Simulation summary

Q: What does HSE06@PBE give for ZnGeN2 in R-3m, #166 (+1% biaxial strain in the (0001) plane)?
A: The calculated bandgap energy is 1.75 eV.
Experimentally, unstrained ZnGeN2 (Pna21) has a band gap of 3.3 eV (approximate value).

Q: What does r2SCAN give for TaNb2CN2 in P-6m2, #187?
A: The calculated bandgap energy is 0.00 eV.